[BEEF-vdW] monoclinic Nb6Cr in C2/m, under uniaxial strain of +1% in the [100] direction: density of states within about 0.2 eV of the Fermi level = 1.347 states/eV per atom, energy relative to the unstrained cell = 0.496 meV/atom, uniaxial stress, positive in tension = 0.974 GPa